one-shot HSE06 on r2SCAN+rVV10 orbitals and geometries gives a free-standing (010) slab of monoclinic (P21/c) Hf0.5Zr0.5O2 with 6 cation layers (Hf planes alternating with Zr planes, each surface with 1 excess O bound as peroxo species per 27 Å² cell) (remark: not checked against measurements; the k-mesh can miss a band edge) an EA (bulk band edge, mean of both faces) of 3.41 eV.
r2SCAN+rVV10 gives a freestanding HfO2 membrane with (011) faces and 8 cation layers, derived from the polar oIII polymorph (Pca2_1) (polar axis along c, 1 HF adsorbed on each surface per 37 Å² cell) (remark: not checked against measurements; it may have no barrier to the lower form; sensitive to the arrangement of H; only metastable; the k-mesh can miss a band edge) an electron affinity χ of the positively poled surface, referenced to the bulk conduction band minimum of 1.99 eV and an electron affinity from the bulk CBM at the negative polar surface of 4.25 eV.
r2SCAN+rVV10 predicts that an antipolar o-ZrO2 (211) film (Pbca, freestanding, 5 cation layers thick) (ε∥ = +1.5% (biaxial), both faces clean, (hkl) in the 10.1 × 5.3 × 5.1 Å setting) (remark: not checked against measurements; the k-mesh can miss a band edge) has an EA (bulk band edge, mean of both faces) of 3.03 eV.
r2SCAN+rVV10 predicts that a free-standing (001) film of 6 cation layers cut from β (C2/m) Ga2O3 (indexed on a 12.2 × 3.0 × 5.8 Å cell, 2×1 cell, with 4 H2O taken up on each face per 37 Å² cell) (remark: not checked against measurements; some molecules are loosely bound and turn easily; sensitive to the arrangement of H; the k-mesh can miss a band edge) has an EA (bulk band edge, mean of both faces) of 4.39 eV.